Simulation summary

## PtTa2Se6 [C2/m], sheet, 2 layers
r2SCAN+D3(BJ) results
mean nearest-neighbor separation: 2.524 angstrom
out-of-plane distance between the outermost atoms: 10.09 angstrom
mean interlayer d-spacing: 6.230 angstrom

## orthorhombic Al$_{2}$NiY [Cmmm], (100) surface, 10.4-Å-thick slab
DFT-r2SCAN results
mean nearest-neighbor separation: 2.542 angstrom
slab thickness d between the centres of the outermost atoms: 8.686 angstrom
smallest interatomic separation: 2.355 angstrom

## RuB2 [Pmmn], (100) surface, 4.3 Å film
DFT-r2SCAN results
mean nearest-neighbor separation: 1.861 angstrom
slab thickness d between the centres of the outermost atoms: 2.681 angstrom
smallest interatomic separation: 1.706 angstrom

## trigonal Zn$_{2}$BeMgTe$_{4}$ [P3m1], (11-20) surface, 4.2-Å-thick slab
DFT-HSE06 results
mean nearest-neighbor separation: 2.515 angstrom
slab thickness d between the centres of the outermost atoms: 2.952 angstrom
smallest interatomic separation: 2.353 angstrom

## trigonal NiCo$_{2}$Rh [P3m1], (11-20) surface, 6.4-Å-thick slab
DFT-PBEsol results
mean nearest-neighbor separation: 2.395 angstrom
slab thickness d between the centres of the outermost atoms: 5.199 angstrom
smallest interatomic separation: 2.339 angstrom

## hexagonal SnFrAs [P6$_{3}$mc], (10-10) surface, 7.3-Å-thick slab
DFT-r2SCAN results
mean nearest-neighbor separation: 3.005 angstrom
slab thickness d between the centres of the outermost atoms: 6.482 angstrom
smallest interatomic separation: 2.711 angstrom

## CsHg2GaSe4, (001) film, about 9 Å thick (on the ordered crystal's own axes), with Cu for the outermost Hg
DFT-PBEsol results
mean nearest-neighbor separation: 2.519 angstrom
out-of-plane distance between the outermost atoms: 7.170 angstrom
substituent–host nearest-neighbor distance in the film: 2.247 angstrom

## orthorhombic Sn$_{2}$InPd$_{2}$RhY$_{3}$ [Amm2], (010) surface, 6.6-Å-thick slab
DFT-r2SCAN results
mean nearest-neighbor separation: 2.836 angstrom
slab thickness d between the centres of the outermost atoms: 5.003 angstrom
smallest interatomic separation: 2.745 angstrom

## hexagonal PtY$_{2}$As$_{2}$ [P6$_{3}$mc], (10-10) surface, 14.7-Å-thick slab
DFT-PBEsol results
mean nearest-neighbor separation: 2.691 angstrom
slab thickness d between the centres of the outermost atoms: 13.30 angstrom
smallest interatomic separation: 2.403 angstrom

## rhombohedral GaF$_{3}$ (gallium fluoride) [R-3m]
DFT-r2SCAN results
remark: doubtful: two programs disagree under PBEsol
mean nearest-neighbor separation: 1.886 angstrom
average distance between Ga and its 6 nearest neighbours: 1.886 angstrom

## TiNb4Ge3 [I4/mcm], (101) surface, 11.2 Å film
DFT-r2SCAN results
mean nearest-neighbor separation: 2.632 angstrom
slab thickness d between the centres of the outermost atoms: 9.749 angstrom
smallest interatomic separation: 2.574 angstrom

## orthorhombic Zn$_{3}$PtBa [Cmc2$_{1}$], (010) surface, 12.0-Å-thick slab
DFT-r2SCAN results
mean nearest-neighbor separation: 2.669 angstrom
slab thickness d between the centres of the outermost atoms: 10.52 angstrom
smallest interatomic separation: 2.501 angstrom

## tetragonal W$_{5}$Ta$_{4}$Ti [P4/mmm], (110) surface, 6.8-Å-thick slab
DFT-r2SCAN results
mean nearest-neighbor separation: 2.739 angstrom
slab thickness d between the centres of the outermost atoms: 4.512 angstrom
smallest interatomic separation: 2.690 angstrom

## monoclinic Ni$_{3}$Fe$_{2}$Mn [C2/m], (100) surface, 11.1-Å-thick slab
DFT-r2SCAN results
mean nearest-neighbor separation: 2.413 angstrom
slab thickness d between the centres of the outermost atoms: 10.04 angstrom
smallest interatomic separation: 2.299 angstrom

## monoclinic Ga$_{3}$N$_{2}$P [C2], (100) surface, 15.2-Å-thick slab
DFT-r2SCAN results
mean nearest-neighbor separation: 2.004 angstrom
slab thickness d between the centres of the outermost atoms: 14.59 angstrom
smallest interatomic separation: 1.851 angstrom

## tetragonal Al$_{2}$Ga$_{3}$N$_{2}$P$_{3}$ [I-4m2], (100) surface, 5.4-Å-thick slab
DFT-r2SCAN results
mean nearest-neighbor separation: 2.071 angstrom
slab thickness d between the centres of the outermost atoms: 4.295 angstrom
smallest interatomic separation: 1.878 angstrom

## monoclinic Mo$_{2}$W$_{3}$S$_{7}$Se$_{3}$ [Cm], two-dimensional crystal, N = 2 layers
r2SCAN+D3(BJ) results
mean nearest-neighbor separation: 2.426 angstrom
out-of-plane distance between the outermost atoms: 9.691 angstrom
mean interlayer d-spacing: 6.345 angstrom

## orthorhombic ordered GaP$_{0.2}$As$_{0.8}$ [Imm2], (100) surface, 7.9-Å-thick slab
DFT-r2SCAN results
mean nearest-neighbor separation: 2.394 angstrom
slab thickness d between the centres of the outermost atoms: 6.528 angstrom
smallest interatomic separation: 2.322 angstrom

## orthorhombic PdTiSi [Pnma], (001) surface, 11.0-Å-thick slab
DFT-r2SCAN results
mean nearest-neighbor separation: 2.478 angstrom
slab thickness d between the centres of the outermost atoms: 9.581 angstrom
smallest interatomic separation: 2.399 angstrom

## tetragonal Al$_{3}$CuAg$_{3}$ [I4mm], (110) surface, 10.5-Å-thick slab
DFT-r2SCAN results
mean nearest-neighbor separation: 2.664 angstrom
slab thickness d between the centres of the outermost atoms: 8.682 angstrom
smallest interatomic separation: 2.421 angstrom

## Y5AuTe4, (001) film, about 9 Å thick (on the ordered crystal's own axes), with Gd for the outermost Y
DFT-PBEsol results
mean nearest-neighbor separation: 2.929 angstrom
out-of-plane distance between the outermost atoms: 6.479 angstrom
substituent–host nearest-neighbor distance in the film: 2.750 angstrom

## tetragonal BiGaPt$_{2}$Zr$_{2}$ [I-42d], (110) surface, 6.7-Å-thick slab
DFT-r2SCAN results
mean nearest-neighbor separation: 2.640 angstrom
slab thickness d between the centres of the outermost atoms: 5.129 angstrom
smallest interatomic separation: 2.551 angstrom

## CoIr$_{2}$Ru, film with its surfaces parallel to the (100) planes, thickness ≈ 8 Å, indexed as {110} in the underlying tetragonal cell, Pt substituted for the outermost Ru
DFT-PBEsol results
remark: doubtful
mean nearest-neighbor separation: 2.567 angstrom
out-of-plane distance between the outermost atoms: 5.616 angstrom
substituent–host nearest-neighbor distance in the film: 2.652 angstrom

## tetragonal Co$_{2}$Mo$_{2}$W [I4mm], (100) surface, 10.8-Å-thick slab
DFT-r2SCAN results
mean nearest-neighbor separation: 2.512 angstrom
slab thickness d between the centres of the outermost atoms: 9.377 angstrom
smallest interatomic separation: 2.361 angstrom

## monoclinic PbSnO$_{3}$ (lead metastannate) [C2/m], (100) surface, 12.6-Å-thick slab
DFT-r2SCAN results
mean nearest-neighbor separation: 2.107 angstrom
slab thickness d between the centres of the outermost atoms: 10.85 angstrom
smallest interatomic separation: 2.000 angstrom

## Hf3Si [Pm-3m], (111) surface, 9.7 Å film
DFT-r2SCAN results
mean nearest-neighbor separation: 2.940 angstrom
slab thickness d between the centres of the outermost atoms: 7.297 angstrom
smallest interatomic separation: 2.907 angstrom

## monoclinic ZnRuO$_{4}$ [P2/c], (001) surface, 10.0-Å-thick slab
DFT-r2SCAN results
mean nearest-neighbor separation: 1.832 angstrom
slab thickness d between the centres of the outermost atoms: 9.367 angstrom
smallest interatomic separation: 1.740 angstrom

## monoclinic MnSbTe [P2$_{1}$/c], (001) surface, 8.9-Å-thick slab
DFT-PBEsol results
remark: doubtful
mean nearest-neighbor separation: 2.556 angstrom
slab thickness d between the centres of the outermost atoms: 7.548 angstrom
smallest interatomic separation: 2.489 angstrom

## monoclinic Ni$_{8}$Pt$_{2}$Fe [C2/m], (100) surface, 18.5-Å-thick slab
DFT-PBEsol results
mean nearest-neighbor separation: 2.434 angstrom
slab thickness d between the centres of the outermost atoms: 17.69 angstrom
smallest interatomic separation: 2.369 angstrom

## orthorhombic Zn$_{6}$Ni$_{5}$Co [Cmmm], (010) surface, 17.4-Å-thick slab
DFT-r2SCAN results
mean nearest-neighbor separation: 2.450 angstrom
slab thickness d between the centres of the outermost atoms: 16.24 angstrom
smallest interatomic separation: 2.407 angstrom

## face-centered cubic nickel, (001) surface, 12.1-Å-thick slab
DFT-PBEsol results
mean nearest-neighbor separation: 2.424 angstrom
slab thickness d between the centres of the outermost atoms: 10.30 angstrom
smallest interatomic separation: 2.406 angstrom

## orthorhombic CoAuNa$_{2}$O$_{4}$ [Amm2], (010) surface, 9.0-Å-thick slab
DFT-r2SCAN results
remark: not the ground state
mean nearest-neighbor separation: 1.968 angstrom
slab thickness d between the centres of the outermost atoms: 7.082 angstrom
smallest interatomic separation: 1.822 angstrom